Calculated properties

* α-cristobalite SiO2(101) with 4.9 single silanols per nm², reaction O-Si(SiCl3)Cl2* + H2O + NH3 → O-Si(SiCl3)Cl(OH)* + NH3·HCl (co-reactant's ligand exchange; following O-H* + Si2Cl6 → O-Si(SiCl3)Cl2* + HCl; the grafted Si is bonded to one O of the surface; SiCl3 = trichlorosilyl), 1.63 nm² cell: HSE06-D3(BJ)//r2SCAN+rVV10 with a CCSD(T) cluster correction (remark: not checked against measurements) E$_{ads}$ of both molecules co-adsorbed before reaction, negative when bound -1.20 eV, E(adsorbed products before desorption) − E(separated reactants) -2.10 eV